Formula, Symmetry, Functional, Fraction of the bulk semilocal band gap retained at the surface [%]
scheelite-type yttrium orthoarsenate, I41/a, derived from a search for surface states (r2SCAN), 96